DFT results

Crystal, Space group, Case, Method, Remark, Result
MgFe3Cr8O16, P-4m2, (110) surface, DFT (r2SCAN), may be polar, surface energy per unit area 1.5 J/m^2
double perovskite Sr2YTaO6, -, -, DD-r2SCANH with spin-orbit coupling, -, DD-r²SCANH Eg(min. direct) − Eg(fundamental) 0.04 eV